DFT results

Rh3Ag [Cmmm], on the lattice of Pd3Ag by DFT-PBEsol => λ 0.632, electronic mean free path at room temperature 2.558 nm
trigonal Sn2As2Te5 [No. 164], +2% biaxial strain in the (0001) plane, other dimensions held by revPBE0 (remark: doubtful) => computed band gap 0.8 eV
Ga6P2As3Sb [P3m1] by PET-MAD-S 1.6 (machine-learned potential) => κl,avg (300 K) 20.99 W/(m K), κL perpendicular to c at room temperature 24.47 W/(m K), lattice thermal conductivity parallel to c (300 K) 14.04 W/(m K), Tr(κL)/3 at room temperature with zero isotopic mass variance 21.44 W/(m K)
orthorhombic intermetallic Mo3Cr [No. 71] by DFT-HSE06 => enthalpy of formation 0.3 eV/atom
Pt2AgGa2 [P-3m1] by rev-vdW-DF2 => computed band gap 0.0 eV
tetragonal lithium iron bromide (LiFeBr4) [No. 82] by PBEsol+SOC => magnetization M 0.8 μB/atom
monoclinic intermetallic NbAl [No. 11] by SCAN+rVV10 => N(E) within ~0.2 eV of EF 0.498 states/eV per atom, average vF 4.471 10⁵ m/s
trigonal SrPbSO6 [No. 149] by r²SCAN+rVV10 => electron effective mass 0.45 m_e